Crystal	Symmetry	Functional	Computed VBM–CBM gap [eV]
monoclinic K1 Li1 Pb1 S2	C2/m, monoclinic	HSE	2.52
RbLuMnS3	Cmcm	r2SCAN+rVV10	2.12